Benchmark for zinc-blende GaAs (F-43m)

C11
- calculated, HSEsol: 124 GPa
- calculated, hybrid DFT (HSE06): 117 GPa
- calculated, rVV10: 93.3 GPa
- calculated, CHGNet 0.3.0 (machine-learned potential): 21.24 GPa
- calculated, DFT (LDA): 116.7 GPa
- calculated, DFT (PBEsol): 109.4 GPa
- calculated, RPBE: 92.5 GPa
- calculated, revPBE+D3: 109 GPa
- calculated, DFT (r2SCAN): 117 GPa
- calculated, RPBE+D3: 102.7 GPa
- calculated, optB88-vdW: 94.4 GPa
- calculated, DFT (PBE): 99.32 GPa
- calculated, r2SCAN+rVV10: 119 GPa
- calculated, PBE+rVV10L: 101.6 GPa
- lab: 118.77 GPa (zincblende, single crystal, 298 K, adiabatic)
- lab: 118.8 GPa (zinc blende)

Density
- calculated, HSE06+D3: 5.44 g/cm³
- calculated, HSEsol: 5.39 g/cm³
- calculated, SCAN: 5.3 g/cm³
- calculated, hybrid DFT (HSE06): 5.24 g/cm³
- calculated, r2SCAN+rVV10: 5.34 g/cm³
- calculated, DFT (LDA): 5.433 g/cm³
- calculated, r2SCANh: 5.31 g/cm³
- calculated, optB86b-vdW: 5.18 g/cm³
- calculated, DFT (PBE): 5.059 g/cm³
- calculated, DFT (PBEsol): 5.294 g/cm³
- calculated, DFT (r2SCAN): 5.28 g/cm³
- lab: 5.31 g/cm³ (zincblende, 300 K)

Band gap
- calculated, G₀W₀@r2SCAN, plus r2SCAN's shift by spin-orbit coupling, on the r2SCAN structure: 1.35 eV
- calculated, mBJ: 1.21 eV
- calculated, PBE0: 1.84 eV
- calculated, DFT (PBEsol): 0.42 eV
- calculated, DFT (r2SCAN): 0.95 eV
- calculated, GW (G₀W₀@PBEsol): 1.26 eV
- calculated, revPBE+D3: 0.32 eV
- calculated, vdW-DF2: 0.00 eV
- calculated, revPBE+D3(BJ): 0.62 eV
- calculated, GW (G₀W₀@r2SCAN): 1.45 eV
- calculated, DFT (LDA): 0.45 eV
- calculated, GW (G₀W₀@LDA): 0.98 eV
- calculated, hybrid DFT (HSE06): 1.36 eV
- calculated, r2SCAN+D3: 1.08 eV
- lab: 1.43 eV (bulk)
- lab: 1.4 eV (cubic, 298 K)
- lab: 1.5 eV (0 K)

Cohesive energy
- calculated, RPA, on the r2SCAN structure: 3.21 eV/atom
- calculated, DFT (r2SCAN): 3.31 eV/atom
- calculated, AFQMC, on the r2SCAN structure: 3.4 eV/atom
- calculated, AFQMC: 3.391 eV/atom
- calculated, diffusion Monte Carlo on cohesion (with LDA's fixed nodes): 3.35 eV/atom
- calculated, the RPA on formation and cohesion (on PBEsol's orbitals): 3.15 eV/atom
- calculated, r2SCAN+rVV10: 3.49 eV/atom
- calculated, DFT (PBE): 3.15 eV/atom
- calculated, AFQMC on cohesion (with the RPA's size correction): 3.39 eV/atom
- calculated, diffusion Monte Carlo, on the r2SCAN structure: 3.36 eV/atom
- lab: 3.35 eV per atom (Born-Haber cycle)
- lab: 155.5 kcal/mol, or 3.372 eV per atom (atomization energy per formula unit)
- lab: 146 kcal/mol, or 3.17 eV per atom (ZnS type, atomization enthalpy at 298 K, thermochemical cycle)
- lab: 154.7 kcal/mol, or 3.354 eV per atom

Young's modulus
- calculated, PET-OMat-S (machine-learned potential): 94.42 GPa
- calculated, GFN1-xTB (tight binding): 75.45 GPa
- calculated, OFR2: 112 GPa
- calculated, PBE+rVV10L: 100.2 GPa
- calculated, optB86b-vdW: 103 GPa
- calculated, DFT (r2SCAN): 117 GPa
- calculated, DFT (PBEsol): 107 GPa
- calculated, MS2: 111.5 GPa
- calculated, bond-order (force field): 103.7 GPa
- calculated, hybrid DFT (HSE06): 117 GPa
- calculated, DFT (PBE): 99.1 GPa
- calculated, PET-OMat-S+D3(BJ) (machine-learned potential): 98.36 GPa
- calculated, r2SCAN+D4: 119.6 GPa
- calculated, PBE0: 119 GPa
- lab: 118 GPa
- lab: 116 GPa
- lab: 119 GPa (single crystal)
- lab: 117 GPa

Melting point
- calculated, DFT (r2SCAN): 1524 K
- lab: 1239 °C, or 1512 K (cubic)